Calculated properties

gaseous LaBr2 (name: lanthanum dibromide) was studied in ωB97M-V//ωB97X-D3(BJ), where its La 6s component of the MO emptied upon vertical ionization equals 52 %, its La 5d component of the MO emptied upon vertical ionization equals 39 %, its proportion of the orbital vacated on vertical ionisation lying outside the occupied shells of the free atoms equals 8 % and its √⟨r²⟩ of the orbital emptied upon vertical ionization equals 2.2 angstrom.